Simulation summary

trigonal HgSbP (112̄0) (#156), d_slab = 3.8 Å by DFT-r2SCAN => electron affinity 4.37 eV
rhombohedral HgGa₄As₄S (112̄0) (#160), d_slab = 4.0 Å by DFT-HSE06 (remark: doubtful: the cells may differ in a second way, such as a distortion that only some of them made, so their differences needn't come from the stated change) => electron affinity 3.54 eV
half-Heusler NbCoGe (110), d_slab = 18.0 Å by DFT-PBEsol => electron affinity 4.26 eV
InAlAsSb (R3m), (11-20) surface, 10.8 Å film by DFT-PBEsol => electron affinity 4.27 eV
trigonal CaAg₂Se₂ (112̄0) (#164), d_slab = 4.3 Å by r2SCAN+D4 => electron affinity 3.42 eV
orthorhombic SnTe (#62), 2D sheet, 1 layer thick by vdW-DF2 => electron affinity 3.75 eV [experiment: SnTe (cubic, Fm-3m): electron affinity 4.5 eV (298 K)]
monoclinic ZrSnSe₄ (#13), 2D sheet, 1 layer thick by r2SCAN+D3(BJ) => electron affinity 5.54 eV
rhombohedral Ga₅N₂P₂Sb (112̄0) (#160), d_slab = 5.5 Å by DFT-r2SCAN => electron affinity 4.44 eV
In3Al2NP4 (Cm), (010) surface, 7.8 Å film by DFT-r2SCAN => electron affinity 3.89 eV
CdSnO3 (R3c), (11-20) surface, 8.3 Å film by DFT-PBEsol => electron affinity 5.80 eV
monoclinic NaO₂Cl (010) (#15), d_slab = 12.9 Å by DFT-PBEsol => electron affinity 2.01 eV
monoclinic Ga₂Al₅N₇ (001) (#12), d_slab = 12.8 Å by SCAN+rVV10 => electron affinity 3.31 eV
SnPtS₂Se₂, neutral S-on-Se antisite defect (next to 1 Pt and 2 Sn) in a sheet, supercell size: 36 atoms by HISS+SOC (remark: doubtful: the step to a band edge, which was taken from another method's bands, may not hold here) => electron affinity 4.47 eV
WMoSe2Te2 (Cm), sheet, 3 layers by HSE06+D3 (remark: doubtful) => electron affinity 3.69 eV
Hf3Zr2Se10, sheet by optB86b-vdW => electron affinity 5.20 eV
cubic CsLiSeO₄ (110) (#216), d_slab = 14.4 Å by DFT-r2SCAN => electron affinity 2.48 eV